{"compound": "Fe2MnPd", "space_group": "Fm-3m, No. 225", "system": "P = 10 GPa", "method": "r2SCAN", "remark": "doubtful", "mean atomic volume [Å3/atom]": 12.6}
{"compound": "Cr4NiGaC2", "space_group": "P-6m2, No. 187", "method": "SevenNet-0 (machine-learned potential)", "mean atomic volume [Å3/atom]": 10.7}
{"compound": "Mo3S2Te4", "space_group": "P3m1, No. 156", "system": "P = 3 GPa", "method": "rev-vdW-DF2", "mean atomic volume [Å3/atom]": 22.0}
{"compound": "C12H10Cl2CdN2O4", "space_group": "P-1, No. 2", "method": "SevenNet-0+D3(BJ) (machine-learned potential)", "mean atomic volume [Å3/atom]": 11.4}
{"compound": "Pt3AuSi6", "space_group": "R-3m, No. 166", "method": "BEEF-vdW", "mean atomic volume [Å3/atom]": 17.0}
{"compound": "LiSb3O4Br2", "space_group": "Amm2, No. 38", "system": "(100) plane strained biaxially by -1%", "method": "HSE06", "mean atomic volume [Å3/atom]": 17.3}
{"compound": "PuGa", "space_group": "I4/mmm", "method": "r2SCAN", "mean atomic volume [Å3/atom]": 22.2}
{"compound": "NaLiHfTeO6", "space_group": "R3, No. 146", "method": "PBEsol", "mean atomic volume [Å3/atom]": 12.4}